Relaxed structures from a DFT study of interstitial C at the Si core of the 90° Shockley partial in SiC (F-43m)

They can include metastable forms and reference structures, such as a clean host or a free molecule. Learned potentials proposed many of the starting structures, and made any amorphous part.

The defect in the dipole's cell (C289Si288, charge +1, net moment 1 μB), relaxed in r2SCAN:
577
Lattice="15.0888 -15.1411 0.0158 16.9147 15.1411 -0.0209 0 0 12.3218" pbc="T T T"
C 8.442 -7.886 0.01
C 19.141 -7.878 0.007
Si 20.906 -7.25 0.008
Si 10.237 -7.237 0.012
C 15.644 -5.365 0.008
C 20.927 -5.381 0.01
C 10.259 -5.314 0.016
Si 22.7 -4.785 0.023
Si 12.08 -4.705 0.02
Si 17.433 -4.738 0.006
C 22.754 -2.901 0.023
C 27.846 -2.914 0
C 12.17 -2.807 0.037
C 17.538 -2.849 0.003
Si 14.025 -2.194 0.021
C 14.291 -0.31 0.024
Si 16.098 0.323 0.001
C 16.288 2.211 0
C 27.274 2.158 -0.004
C 11.06 2.329 0.017
Si 18.089 2.84 -0.006
Si 12.827 2.893 0.015
C 18.158 4.73 -0.002
C 23.552 4.677 0.022
C 12.865 4.76 0.013
Si 19.954 5.348 0
Si 25.354 5.326 -0.003
Si 9.348 5.402 -0.004
Si 14.633 5.376 0.006
C 19.965 7.247 -0.005
C 9.341 7.25 -0.001
C 14.635 7.253 0.005
Si 11.107 7.86 0.021
Si 16.399 7.884 -0.004
Si 21.753 7.876 -0.002
C 11.082 9.72 0.045
C 16.358 9.771 -0.013
C 21.723 9.78 -0.016
Si 12.828 10.359 0.001
Si 23.549 2.752 0.059
Si 24.524 -2.322 0.166
Si 10.875 0.487 0.196
C 25.06 -0.499 0.599
Si 8.677 0.492 1.234
C 26.594 -0.492 1.306
C 13.06 -12.935 1.534
Si 14.821 -12.297 1.535
C 14.743 -10.407 1.54
C 20.044 -10.394 1.535
Si 11.133 -9.802 1.547
Si 16.51 -9.774 1.541
C 11.129 -7.881 1.549
C 16.494 -7.888 1.544
C 21.778 -7.883 1.543
Si 12.929 -7.252 1.548
Si 18.264 -7.256 1.546
Si 7.542 -7.242 1.55
C 18.293 -5.374 1.547
C 7.535 -5.311 1.539
Si 20.067 -4.755 1.55
Si 9.342 -4.637 1.534
C 20.149 -2.872 1.542
C 3.783 -2.848 1.525
C 9.34 -2.654 1.517
Si 26.966 -2.327 1.548
Si 5.545 -2.198 1.519
Si 16.701 -2.206 1.543
C 22.174 -0.384 1.487
C 5.24 -0.308 1.492
C 16.953 -0.32 1.525
Si 3.45 0.324 1.506
Si 18.773 0.308 1.497
Si 30.181 0.312 1.494
C 3.273 2.215 1.512
C 13.669 2.232 1.55
C 18.968 2.196 1.528
C 8.482 2.341 1.476
Si 26.273 2.726 1.544
Si 20.801 2.799 1.531
Si 5.006 2.869 1.511
Si 15.446 2.854 1.543
Si 10.229 2.982 1.541
C 15.505 4.74 1.544
C 20.849 4.703 1.538
C 26.247 4.666 1.532
C 10.23 4.821 1.543
Si 6.7 5.404 1.518
Si 17.282 5.366 1.539
C 22.664 7.242 1.541
C 17.289 7.255 1.536
Si 13.754 7.882 1.546
Si 19.066 7.878 1.533
C 13.715 9.756 1.544
C 19.025 9.771 1.524
Si 15.463 10.397 1.529
Si 20.798 10.4 1.521
C 15.371 12.283 1.512
Si 17.109 12.928 1.505
C 16.904 14.82 1.492
Si 23.547 -7.287 1.553
C 23.542 -5.442 1.56
C 12.963 -5.35 1.555
Si 25.292 -4.833 1.624
Si 14.771 -4.731 1.551
C 14.88 -2.838 1.554
Si 21.925 -2.274 1.553
Si 11.303 -2.124 1.573
C 11.731 -0.268 1.641
Si 13.512 0.342 1.582
Si 22.656 5.32 1.56
Si 12.004 5.401 1.552
C 11.994 7.257 1.557
C 25.264 -2.991 1.711
C 24.389 2.105 1.651
Si 23.923 0.231 1.864
C 7.881 -0.268 2.82
Si 8.306 -2.115 3.033
C 29.284 -0.335 2.994
Si 6.107 0.35 2.994
Si 21.346 0.266 3.018
Si 27.405 0.265 2.952
C 5.905 2.237 3.034
Si 29.037 2.82 3.049
Si 7.606 2.95 3.011
C 7.589 4.8 3.048
C 18.021 12.291 3.049
Si 14.466 12.918 3.044
C 15.727 -12.93 3.072
Si 17.477 -12.295 3.071
C 12.054 -10.42 3.082
C 17.403 -10.411 3.077
Si 13.837 -9.781 3.08
Si 19.158 -9.774 3.076
C 8.441 -7.886 3.09
C 13.824 -7.885 3.085
C 19.137 -7.9 3.083
Si 15.608 -7.257 3.084
Si 20.899 -7.279 3.087
Si 10.23 -7.224 3.084
C 15.644 -5.366 3.088
C 20.905 -5.422 3.089
C 10.245 -5.282 3.079
Si 22.67 -4.846 3.094
Si 6.594 -4.709 3.078
Si 12.076 -4.697 3.091
Si 17.432 -4.737 3.086
C 22.676 -3.021 3.09
C 27.849 -2.9 3.095
C 6.517 -2.812 3.061
C 12.161 -2.802 3.102
C 17.535 -2.849 3.085
Si 2.859 -2.213 3.067
Si 14.031 -2.186 3.095
Si 19.327 -2.225 3.08
C 2.642 -0.32 3.054
C 14.34 -0.306 3.105
C 19.551 -0.337 3.059
Si 0.833 0.319 3.051
Si 16.132 0.324 3.082
C 16.298 2.213 3.082
C 21.664 2.153 3.094
C 27.249 2.164 3.056
C 11.121 2.39 3.075
Si 18.097 2.838 3.075
Si 12.866 2.928 3.086
C 18.162 4.73 3.077
C 23.549 4.677 3.123
C 12.886 4.789 3.09
Si 19.956 5.346 3.079
Si 25.354 5.325 3.079
Si 9.35 5.416 3.079
Si 14.646 5.391 3.085
C 19.966 7.245 3.074
C 9.34 7.263 3.085
C 14.642 7.264 3.084
Si 11.112 7.858 3.104
Si 16.403 7.889 3.077
Si 21.754 7.875 3.077
C 11.092 9.706 3.128
C 16.36 9.774 3.07
C 21.724 9.78 3.063
Si 12.828 10.363 3.091
Si 18.12 10.402 3.063
Si 11.018 0.539 3.171
Si 23.538 2.754 3.18
Si 24.357 -2.348 3.265
C 23.846 -0.515 3.728
Si 8.911 0.583 4.057
C 22.308 -0.505 4.404
C 26.737 -0.38 4.538
C 8.495 2.345 4.519
C 13.045 -12.937 4.609
Si 14.815 -12.301 4.61
C 14.739 -10.41 4.618
C 20.052 -10.399 4.611
Si 11.15 -9.778 4.622
Si 16.508 -9.777 4.616
C 11.137 -7.865 4.62
C 16.491 -7.89 4.623
C 21.784 -7.892 4.628
Si 18.261 -7.26 4.62
Si 23.55 -7.282 4.644
Si 7.54 -7.243 4.631
Si 12.934 -7.244 4.624
C 18.288 -5.381 4.626
C 23.545 -5.43 4.648
C 7.533 -5.313 4.621
C 12.965 -5.345 4.626
Si 20.061 -4.77 4.626
Si 14.772 -4.728 4.628
Si 9.336 -4.636 4.614
C 20.136 -2.896 4.623
C 3.799 -2.841 4.61
C 14.881 -2.837 4.632
C 9.327 -2.652 4.606
Si 21.907 -2.33 4.612
Si 26.96 -2.271 4.625
Si 5.571 -2.199 4.601
Si 16.7 -2.204 4.627
Si 11.303 -2.115 4.634
C 5.327 -0.305 4.565
C 16.946 -0.318 4.629
Si 3.492 0.325 4.582
Si 13.526 0.344 4.648
Si 18.75 0.313 4.607
Si 30.155 0.31 4.552
C 3.289 2.214 4.588
C 13.666 2.235 4.633
C 18.956 2.202 4.62
Si 20.782 2.814 4.62
Si 26.344 2.806 4.629
Si 5.023 2.864 4.578
Si 15.445 2.855 4.627
Si 10.24 2.983 4.605
C 15.505 4.742 4.625
C 20.842 4.714 4.624
C 26.282 4.711 4.615
C 10.236 4.819 4.622
Si 22.649 5.332 4.644
Si 6.713 5.387 4.6
Si 12.006 5.4 4.63
Si 17.284 5.365 4.62
C 22.661 7.248 4.623
C 11.995 7.255 4.642
C 17.291 7.255 4.617
Si 13.755 7.879 4.626
Si 19.068 7.878 4.614
C 13.718 9.749 4.625
C 19.03 9.774 4.605
Si 15.463 10.399 4.609
Si 20.805 10.403 4.603
C 15.369 12.287 4.591
Si 17.108 12.929 4.585
C 16.89 14.821 4.556
Si 25.301 -4.824 4.684
C 25.278 -2.973 4.737
C 11.758 -0.258 4.679
C 24.562 2.14 4.735
Si 24.992 0.258 4.947
C 9.147 -0.009 5.775
Si 21.517 0.256 6.049
C 15.724 -12.929 6.145
Si 17.474 -12.291 6.14
Si 19.159 -9.757 6.143
C 10.255 -5.306 6.147
Si 2.871 -2.207 6.148
C 2.646 -0.315 6.118
C 19.637 -0.342 6.107
C 29.365 -0.339 6.109
Si 0.824 0.32 6.12
Si 27.571 0.264 6.07
Si 6.1 0.368 6.107
C 5.898 2.245 6.122
C 21.695 2.154 6.137
Si 29.048 2.832 6.142
Si 7.623 2.89 6.104
C 7.6 4.758 6.136
C 21.728 9.783 6.148
Si 18.123 10.404 6.145
C 18.029 12.295 6.131
Si 14.47 12.908 6.132
C 12.057 -10.411 6.162
C 17.405 -10.405 6.151
Si 13.839 -9.776 6.161
C 8.442 -7.884 6.172
C 13.823 -7.88 6.164
C 19.143 -7.882 6.156
Si 15.608 -7.255 6.164
Si 20.91 -7.258 6.163
Si 10.235 -7.232 6.158
C 15.642 -5.363 6.169
C 20.928 -5.386 6.169
Si 22.7 -4.787 6.185
Si 6.598 -4.71 6.161
Si 12.079 -4.703 6.162
Si 17.431 -4.737 6.166
C 22.753 -2.903 6.185
C 27.846 -2.915 6.162
C 6.528 -2.813 6.153
C 12.172 -2.807 6.164
C 17.537 -2.848 6.166
Si 8.343 -2.17 6.203
Si 14.03 -2.19 6.17
Si 19.337 -2.224 6.156
C 14.319 -0.308 6.19
Si 16.111 0.323 6.17
Si 10.905 0.435 6.177
C 16.29 2.212 6.169
C 27.274 2.158 6.157
C 11.038 2.301 6.161
Si 18.09 2.841 6.16
Si 23.549 2.752 6.222
Si 12.816 2.884 6.168
C 18.159 4.732 6.162
C 23.552 4.678 6.184
C 12.86 4.754 6.17
Si 19.954 5.35 6.163
Si 25.354 5.327 6.159
Si 9.353 5.393 6.162
Si 14.631 5.373 6.165
C 9.342 7.244 6.168
C 19.967 7.249 6.158
C 14.634 7.252 6.166
Si 11.107 7.857 6.184
Si 16.4 7.884 6.158
Si 21.755 7.878 6.16
C 11.081 9.718 6.209
C 16.36 9.772 6.151
Si 12.827 10.358 6.163
Si 24.523 -2.323 6.328
C 7.873 -0.31 6.443
C 25.059 -0.5 6.76
C 26.593 -0.492 7.467
C 22.174 -0.385 7.65
Si 4.987 2.911 7.648
C 16.903 14.821 7.643
C 13.061 -12.933 7.692
Si 14.822 -12.295 7.69
C 14.744 -10.405 7.697
C 20.039 -10.369 7.679
Si 11.133 -9.8 7.704
Si 16.512 -9.774 7.694
C 11.127 -7.879 7.703
C 16.494 -7.887 7.701
C 21.781 -7.886 7.699
Si 18.265 -7.257 7.7
Si 23.549 -7.29 7.716
Si 7.543 -7.241 7.714
Si 12.927 -7.248 7.706
C 18.292 -5.375 7.705
C 23.542 -5.444 7.722
C 7.547 -5.307 7.702
C 12.957 -5.343 7.71
Si 20.067 -4.756 7.708
Si 9.366 -4.68 7.691
Si 14.768 -4.728 7.71
C 20.149 -2.873 7.703
C 3.82 -2.823 7.698
C 9.419 -2.761 7.671
C 14.871 -2.836 7.716
Si 21.924 -2.274 7.714
Si 26.965 -2.328 7.709
Si 5.598 -2.153 7.696
Si 11.314 -2.157 7.698
Si 16.695 -2.207 7.706
C 5.272 -0.266 7.66
C 11.654 -0.279 7.721
C 16.944 -0.322 7.7
Si 3.457 0.339 7.662
Si 13.466 0.337 7.713
Si 18.768 0.307 7.666
Si 30.181 0.313 7.65
C 3.269 2.226 7.664
C 13.638 2.221 7.71
C 18.966 2.196 7.693
C 8.428 2.316 7.712
Si 26.274 2.726 7.704
Si 15.426 2.848 7.705
Si 20.801 2.8 7.694
Si 10.197 2.904 7.713
C 15.494 4.734 7.706
C 20.85 4.705 7.701
C 26.247 4.666 7.692
C 10.216 4.765 7.709
Si 22.657 5.322 7.723
Si 6.704 5.4 7.666
Si 11.987 5.371 7.711
Si 17.277 5.365 7.701
C 11.986 7.236 7.72
C 22.667 7.246 7.704
C 17.29 7.256 7.698
Si 13.747 7.87 7.707
Si 19.07 7.885 7.695
C 13.712 9.747 7.706
C 19.038 9.782 7.687
Si 15.461 10.393 7.691
Si 20.816 10.421 7.684
C 15.371 12.28 7.673
Si 17.108 12.928 7.666
Si 25.292 -4.835 7.786
C 24.389 2.105 7.812
C 25.263 -2.993 7.873
Si 23.923 0.23 8.026
Si 8.172 0.524 8.037
Si 27.405 0.266 9.112
C 15.721 -12.927 9.229
Si 17.468 -12.285 9.228
C 12.054 -10.417 9.241
C 17.401 -10.404 9.235
Si 13.837 -9.779 9.239
Si 19.153 -9.76 9.234
C 13.822 -7.882 9.245
C 19.135 -7.892 9.241
Si 15.608 -7.257 9.244
Si 20.897 -7.274 9.242
Si 10.236 -7.237 9.248
C 15.641 -5.366 9.249
C 20.904 -5.419 9.247
C 10.254 -5.312 9.249
Si 6.649 -4.653 9.243
Si 17.431 -4.74 9.247
C 22.676 -3.02 9.25
C 17.532 -2.853 9.247
C 6.648 -2.67 9.233
Si 2.862 -2.202 9.224
Si 19.325 -2.228 9.241
Si 8.605 -2.147 9.243
C 2.623 -0.308 9.2
C 19.55 -0.34 9.221
C 29.283 -0.335 9.152
Si 0.821 0.322 9.202
Si 16.091 0.322 9.247
Si 21.345 0.265 9.18
Si 5.982 0.529 9.214
C 16.281 2.209 9.243
C 27.25 2.164 9.216
C 5.817 2.372 9.215
Si 18.089 2.837 9.235
Si 29.038 2.822 9.208
Si 7.557 3.01 9.218
C 18.159 4.731 9.238
C 7.577 4.834 9.226
Si 25.355 5.323 9.241
Si 9.349 5.403 9.242
Si 14.621 5.363 9.246
Si 19.958 5.352 9.24
C 14.628 7.243 9.246
C 9.342 7.252 9.246
C 19.976 7.26 9.235
Si 16.396 7.88 9.238
Si 21.771 7.897 9.238
C 16.358 9.768 9.23
C 21.76 9.825 9.226
Si 18.121 10.403 9.224
C 18.024 12.293 9.208
Si 14.464 12.916 9.204
C 8.442 -7.889 9.252
Si 22.669 -4.844 9.254
Si 12.075 -4.701 9.256
C 27.848 -2.903 9.255
C 12.152 -2.796 9.269
Si 14.014 -2.192 9.26
C 9.174 -0.318 9.28
C 14.257 -0.307 9.272
Si 10.896 0.358 9.288
C 11.022 2.235 9.252
C 21.664 2.153 9.255
Si 23.538 2.753 9.342
Si 12.798 2.858 9.252
C 12.848 4.735 9.252
C 23.549 4.677 9.284
Si 11.11 7.849 9.265
C 11.091 9.7 9.289
Si 12.826 10.359 9.251
Si 24.357 -2.347 9.425
C 23.847 -0.515 9.889
C 22.309 -0.504 10.564
Si 8.234 0.532 10.578
C 26.739 -0.379 10.698
C 5.221 -0.27 10.727
Si 3.429 0.34 10.743
Si 30.152 0.31 10.712
C 8.429 2.34 10.739
C 15.366 12.284 10.75
Si 17.103 12.929 10.742
C 16.884 14.822 10.713
C 13.043 -12.937 10.769
Si 14.812 -12.299 10.771
C 14.739 -10.409 10.779
C 20.033 -10.361 10.788
Si 11.152 -9.78 10.787
Si 16.508 -9.776 10.779
C 11.139 -7.869 10.789
C 16.491 -7.89 10.784
C 21.777 -7.869 10.789
Si 18.262 -7.261 10.785
Si 23.549 -7.277 10.801
Si 7.542 -7.243 10.791
Si 12.933 -7.244 10.788
C 18.288 -5.382 10.787
C 23.545 -5.426 10.806
C 7.544 -5.309 10.787
C 12.963 -5.342 10.794
Si 20.061 -4.77 10.786
Si 25.302 -4.823 10.843
Si 9.36 -4.679 10.804
Si 14.771 -4.728 10.791
C 20.136 -2.897 10.783
C 3.809 -2.828 10.761
C 9.398 -2.757 10.828
C 14.873 -2.837 10.796
Si 21.907 -2.33 10.772
Si 26.961 -2.271 10.785
Si 5.58 -2.155 10.752
Si 11.294 -2.152 10.838
Si 16.693 -2.208 10.787
C 16.926 -0.321 10.783
Si 13.436 0.342 10.834
Si 18.741 0.311 10.764
C 3.258 2.228 10.758
C 13.638 2.222 10.796
C 18.951 2.2 10.777
Si 15.428 2.847 10.785
Si 20.78 2.814 10.779
Si 26.345 2.805 10.79
Si 4.972 2.918 10.771
Si 10.207 2.912 10.782
C 15.495 4.733 10.785
C 20.842 4.715 10.783
C 26.284 4.71 10.776
C 10.217 4.769 10.781
Si 22.65 5.333 10.804
Si 6.694 5.421 10.771
Si 11.989 5.374 10.794
Si 17.278 5.362 10.779
C 11.987 7.236 10.802
C 17.289 7.253 10.777
C 22.664 7.252 10.784
Si 13.748 7.868 10.787
Si 19.07 7.882 10.774
C 13.714 9.741 10.784
C 19.035 9.778 10.764
Si 15.459 10.395 10.768
Si 20.812 10.417 10.762
C 25.279 -2.973 10.897
C 11.585 -0.265 10.899
C 24.564 2.14 10.896
Si 24.993 0.258 11.108
C 7.768 -0.281 12.124
Si 21.517 0.256 12.206
Si 27.572 0.264 12.232
C 15.715 -12.929 12.312
Si 17.463 -12.288 12.316
C 12.058 -10.413 12.326
C 17.4 -10.403 12.321
Si 13.84 -9.777 12.324
Si 19.152 -9.752 12.327
C 13.824 -7.881 12.327
Si 15.61 -7.256 12.327
Si 6.591 -4.711 12.321
C 6.509 -2.814 12.305
Si 2.858 -2.208 12.301
Si 19.338 -2.225 12.315
Si 8.297 -2.141 12.276
C 2.616 -0.316 12.286
C 19.637 -0.342 12.261
C 29.367 -0.338 12.271
Si 0.809 0.319 12.286
Si 6.007 0.359 12.277
C 21.695 2.153 12.295
C 5.879 2.251 12.286
Si 29.049 2.831 12.305
Si 7.588 2.952 12.293
C 7.58 4.8 12.299
Si 18.12 10.402 12.302
C 18.02 12.292 12.285
Si 14.471 12.909 12.292
